When perovskite MnVO3 is calculated with r²SCAN+U, the density is 5.11 g/cm³ and the energy above competing phases is 57 meV/atom.

We ran DFT-r2SCAN on Ag2BaSe2 (silver barium selenide) (I4/mmm) and found that its density is 6.77 g/cm³, its energy above competing phases is 18 meV/atom and its cohesive energy is 3.60 eV/atom.